Simulation summary

DFT (r2SCAN) gives orthorhombic Ni4RuZn5 (Pmmm) a Bader partial charge averaged over Ni sites of -0.22 e, a Bader partial charge averaged over Ru sites of -0.33 e and a Bader partial charge averaged over Zn sites of 0.24 e.
r2SCAN+rVV10 predicts that trigonal CsCaPmCl6 (P-31c) has an E_f of -2.7 eV/atom.
DFT (r2SCAN) gives Sc6Ag5 (Immm) an ω_p of 2.96 eV, a root mean square (RMS) electron velocity on the Fermi surface of 3.09 ×10⁵ m/s, a ρ_0λ product of 18.8 ×10⁻¹⁶ Ω m², a ħω_p,min of 2.07 eV, a maximum plasma energy ħω_p of 3.90 eV and a resistivity–mean free path product along the best axis of 11.4 ×10⁻¹⁶ Ω m².
DFT (r2SCAN) predicts that SrMoO3(SeO3) (P-1) has a m_e* of 2.40 m₀.